Computed values

* tetragonal CoPt (101) grown on cubic BaSe (100): r²SCAN+rVV10 shortest interfacial contact distance 2.66 Å, interface dipole potential step ΔV 2.28 eV
* P42/mnm TaO2(100) on R-3c AlF3(01-12): r²SCAN+rVV10 shortest interfacial contact distance 1.88 Å, interface dipole potential step ΔV -2.41 eV
* orthorhombic YSi (001) grown on tetragonal KAgO (110): r²SCAN+rVV10 shortest interfacial contact distance 2.14 Å, interface dipole potential step ΔV 1.77 eV
* cubic V₃Sb (110) grown on tetragonal BaTiO₃ (110): r²SCAN+rVV10 shortest interfacial contact distance 1.85 Å
* rhombohedral Bi (0001) grown on antifluorite Na₂O (111): r²SCAN+rVV10 shortest interfacial contact distance 3.14 Å, interface dipole potential step ΔV 1.09 eV
* cubic ScS (100) grown on C54 RuAl₂ (101): r²SCAN+rVV10 shortest interfacial contact distance 2.74 Å, interface dipole potential step ΔV -1.96 eV
* Pm-3m Ni3Ge(100) on P4/nmm PrOCl(001): r²SCAN+rVV10 shortest interfacial contact distance 2.27 Å, interface dipole potential step ΔV 0.73 eV
* tetragonal MnPd (110) grown on α-GaGeTe (0001): r²SCAN+rVV10 shortest interfacial contact distance 2.70 Å, interface dipole potential step ΔV 0.13 eV